Computed values

1. ordered CsAlSe₁.₅S₀.₅ in Pm: r2SCAN+D4 (remark: doubtful: it includes the strain energy of another functional's geometry) enthalpy of mixing ΔH_mix from the Ama2 end members CsAlS₂ and CsAlSe₂ -3.458 meV per atom